Simulation summary

ScNbRu2 (310) surface (F-43m, cubic)
functional: r²SCAN
E_surf: 1.5 J/m²

PdPtIn2 (Fm-3m, cubic)
functional: r²SCAN
elastic shear modulus: 32 GPa
Young's modulus E: 89 GPa

Ag3VO4 (C2/c), interstitial Li
functional: r²SCAN
lattice volume expansion due to a single lithium interstitial: 7.3 Å3
change in total magnetization of the cell upon insertion of one Li atom: 0.00 μ_B

CuAu5In (101) surface (P21/m, monoclinic)
functional: r²SCAN
E_surf: 0.8 J/m²

Mg9Ni7Sn8 (331) surface (F-43m, cubic), NM calculation
functional: r²SCAN
E_surf: 1.0 J/m²

La2B8O15 (P2/c, monoclinic)
functional: r²SCAN
elastic shear modulus: 124 GPa
Young's modulus E: 304 GPa

Ru2VGa (Fm-3m, cubic)
functional: r²SCAN
crystal density: 10.06 g/cm3
decomposition energy ΔEd (compound minus competing phases): -145 meV atom⁻¹
cohesive energy of the solid: 5.58 eV atom⁻¹
density of states at the Fermi level: 0.13 per eV per atom

WAs2O7 (P21, monoclinic)
functional: r2SCAN+U
atomic volume: 15 Å³ per atom

Sc3Hf2Ga3 (P63/mcm, hexagonal), NM calculation
functional: r²SCAN
formation energy from the elements: -0.5 eV atom⁻¹

Zr4Ti2SnTcSe16 (C2/m, monoclinic)
functional: r2SCAN+rVV10
remark: the magnetic order is undecided
largest local moment: 2.03 μ_B
saturation magnetization: 0.06 T
min(E_non-FM) − EFM: -11 meV per magnetic atom

Ba5P9 (Fdd2, orthorhombic)
functional: r2SCAN+rVV10
formation energy from the elements: -1.1 eV atom⁻¹

Sr4O3F2 (R-3m, rhombohedral)
functional: r²SCAN
formation energy from the elements: -3.4 eV atom⁻¹

RbSnBr3 (010) surface (Pnma, orthorhombic), against: TiO2
functional: band alignment (HSE06, as a correction to r2SCAN+rVV10)
ΔEc vs rutile TiO2 (HSE06, most stable face): 1.94 eV
HSE06 valence band offset Ev(rutile TiO2) − Ev(material): -3.77 eV
lowest energy barrier for charge injection from rutile-phase TiO2 with the HSE06 hybrid functional: -3.77 eV

NaY7Ag2Si6As4 (0001) surface (R3m, rhombohedral)
functional: r²SCAN
E_surf: 1.3 J/m²

GdHg3Cd12PS15 (R3m)
functional: r2SCAN+rVV10
calculated VBM–CBM gap: 1.1 eV

AlB4 (Pnma)
functional: r²SCAN
atomic volume: 9 Å³ per atom

HoScRe3Os (P63mc, hexagonal)
functional: r²SCAN
atomic volume: 18 Å³ per atom

Mg4Rh7As6 (Im-3m, cubic)
functional: r²SCAN
net magnetic moment μ: 0.0 μB per atom

hcp Pt
functional: r²SCAN
crystal density: 21.02 g/cm3
decomposition energy ΔEd (compound minus competing phases): 62 meV atom⁻¹
cohesive energy of the solid: 5.62 eV atom⁻¹
density of states at the Fermi level: 1.56 per eV per atom
measured: Pt (fcc, Fm-3m): cohesive energy = 564 kJ/mol; Pt (native platinum, Fm-3m): density = 21.45 g/cm³

ordered ZrSe0.5S1.5 (Imm2, orthorhombic)
functional: r2SCAN+rVV10
atomic volume: 24 Å³ per atom

Sc2Nb2N5H (C2)
functional: r²SCAN
formation energy from the elements: -1.4 eV atom⁻¹

Cu5CdSi8O20(OH)4 (P-1, triclinic)
functional: r2SCAN+U+rVV10
crystal density: 3.78 g/cm3
decomposition energy ΔEd (compound minus competing phases): 25 meV atom⁻¹

Ti3Ga2B4 (P-6m2, hexagonal)
functional: GGA-PBEsol
bulk modulus B0: 169 GPa

AgMnVO4 (101) surface (Pnma, orthorhombic), slab: large
functional: the study of adsorption in HSE06+D4 (starting from r2SCAN's structures)
E_ads of CO (HSE06+D4): -0.79 eV